First-principles data

According to r²SCAN+SOC, the (110) face of ZrTiMoPd [F-43m] (4.5 Å slab) (remark: doubtful: it includes the strain energy of another functional's geometry) has a surface energy of 1.93 J/m2.
According to r²SCAN+D3(BJ), a neutral Zr vacancy (next to 6 S) in Hf3Zr2S6Se4 [P3m1] (45-atom cell, from the pure elements) has a defect formation energy of 7.79 eV.
According to TASK, Ir substituting for Ga (site 2 of 2) in γ-GaSe [R3m] (1 in 14) has a net spin moment of the cell of 2 μB and a largest spin moment on one atom of 1.093 μB.
At the HISS level, the (10-10) face of Sc3NiAl3Si2 [P-62m] (17.0 Å slab) shows a density of states within about 0.2 eV of the Fermi level of 0.293 states/eV per atom.
According to PBEsol, the (110) face of VMnCoSi [F-43m] (4.0 Å slab) (remark: doubtful) has a work function of 4.67 eV.
At the rev-vdW-DF2 level, MoWO6 [P-1] shows a volume of 12.8 Å³/atom.
According to MACE-MPA-0 (machine-learned potential), a neutral In vacancy in La7In [Fm-3m] (32-atom cell, La-rich) has a defect formation energy of 1.27 eV.
At the PBEsol level, a Ti substitutional on Ca (TiCa) in Ca3Bi2Sb [P6_3/mcm] (Ti doping level: 16.7%) (remark: doubtful) shows a net spin moment of the cell of 0.499 μB and a largest spin moment on one atom of 0.383 μB.
According to PET-OMat-S (machine-learned potential), MoInO4 [P21/c] has a bulk modulus of 150 GPa.
According to r²SCAN+SOC, the (110) surface of Hg2STe [I-42d] (4.4 Å film) has an ionization energy of 5.43 eV.
At the HISS level, the (110) face of Pd2InAl [P4/mmm] (13.0 Å slab) shows a calculated band gap of 0.00 eV.
According to HSE06, IrPt4Pd3 [I4/mmm] (remark: doubtful: it includes the strain energy of another functional's geometry) has an energy of formation of 0.01 eV/atom.
At the vdW-DF3-opt2 level, the (10-10) surface of Li2NbF6 [P-31m] (17.1 Å film) (remark: doubtful: it includes the strain energy of another functional's geometry) shows a surface energy of 0.42 J/m2.
At the mBEEF level, Ag4Cu8O15F [P1] shows a density of states within about 0.4 eV of the Fermi level of 0.406 states/eV per atom.
At the PBEsol level, a Sb substitutional on Sn (SbSn) (site 1 of 3) in La2Pd3ZnSn4 [C222] (substituted fraction x = 1/12) shows a substitution energy of 0.12 eV.
According to r2SCAN, the (010) face of sodium ozonide (NaO3) [Imm2] (16.2 Å slab) has a density of states within about 0.2 eV of the Fermi level of 0.345 states/eV per atom.
At the r2SCAN level, a neutral Ni-site vacancy (VNi) (site 2 of 3) in IrNi5 [C2/m] (36-atom host supercell) shows a density of states within about 0.4 eV of the Fermi level of 1.076 states/eV per atom, a spin polarisation near the Fermi level of -60.15 %, a net spin moment of the cell of 28.39 μB and a largest spin moment on one atom of 0.944 μB.
At the LDA level, the (100) face of CsRb4Br5 [Immm] (9.8 Å slab) shows an electron affinity of 2.04 eV.
At the LDA level, a two-dimensional structure of ZrSnS3Se [Cm] (1-layer) (remark: doubtful: the smearing may have much effect on the result) shows an ionization energy of 6.48 eV.
At the PET-OMAD-S (machine-learned potential) level, CuGa4Al [I4/mcm] shows a shear modulus (Hill average) of 24.07 GPa, a Young's modulus (Hill average) of 65.16 GPa, an elastic constant C11 of 116.6 GPa, an elastic constant C12 of 46.36 GPa, an elastic constant C13 of 51.66 GPa and an elastic constant C33 of 136.9 GPa.
At the HSE12 level, the (010) face of Ga2PAs [P2_1/m] (17.6 Å slab) shows an ionization energy of 5.37 eV.
At the PBEsol level, Cd substituting for Mg in Mg2LaPd [Cmcm] (1 in 12) shows a density of states within about 0.4 eV of the Fermi level of 0.571 states/eV per atom.
According to HSE06, a neutral Zn-site vacancy (VZn) (site 4 of 6) in MgZn6O7 [Cm] (28-atom simulation cell, with respect to the elemental phases) (remark: doubtful: it includes the strain energy of another functional's geometry) has a defect formation energy of 6.92 eV.
According to r²SCAN+D3(BJ)-ATM, a neutral Ir antisite on the Ta site (Ir_Ta) (site 2 of 4) in TaVIr2Ge2 [Pm] (48-atom simulation cell, with respect to the elemental phases) (remark: doubtful: it includes the strain energy of another functional's geometry) has a defect formation energy of 2.80 eV.